With DFT (r2SCAN), we obtain for the gadolinium copper oxide GdCuO2 (space group P6_3/mmc) (-2% biaxial strain parallel to (0001)) a largest spin moment on one atom of 6.909 μB, an energy relative to the unstrained cell of 7.706 meV/atom and a mean in-plane stress, positive in tension of -3.944 GPa.